{"formula": "the gas-phase protolysis Mo(OH)3Cl2 + H2O → Mo(OH)4Cl + HCl", "xc": "r2SCAN-D4//ωB97X-D3(BJ)", "remark": "the same calculation in ωB97M-V missed its lab check on activation energies; the saddle lies below the separated products", "doublet TS enthalpy relative to isolated reactants (T = 298 K) [kJ/mol]": 2.2}
{"formula": "fluorinated anatase TiO2(101), with 5.2 terminal F and 5.2 bridging F per nm², after adsorbing 6.9 HF per nm²", "case": "1.16 nm² surface cell", "xc": "HSE06//r2SCAN+rVV10", "remark": "a rebuilt layer, which a real surface needn't reach", "highest occupied state of the slab's upper half relative to the vacuum level [eV]": -10.19, "LUMO level of the upper half of the slab relative to vacuum [eV]": -6.18}
{"formula": "bare Cu(100)", "case": "surface Cu atom (bonded to 8 Cu, and to Ti of the adsorbate; level with the adsorbate-free surface's top heavy atom; one of 3 alike) beside the adsorbed product of the step Ti(NMe2)4 → Ti(NMe2)3* + NMe2*, coverage 0.99 per nm²", "xc": "r2SCAN ΔSCF on r2SCAN+rVV10 geometries", "remark": "its lab check passed, but had no case like this; the product may have lower forms", "Cu 2p3/2 BE (vs. EF, one-point calibration to experiment) [eV]": 932.68, "XPS chemical shift of Cu 2p3/2 from the substrate component [eV]": -0.13, "Cu 2p3/2 BE shift from the substrate line (initial-state part only) [eV]": -0.25, "core-hole screening contribution to the Cu 2p3/2 BE shift relative to the substrate signal [eV]": 0.12}
{"formula": "gas-phase reaction Ta(OH)2F3 + H2O → Ta(OH)3F2 + HF", "xc": "r2SCAN-D4//ωB97X-D3(BJ)", "remark": "the same calculation in ωB97M-V missed its lab check on transition metals' reaction enthalpies", "298 K reaction enthalpy [kJ/mol]": 41.6}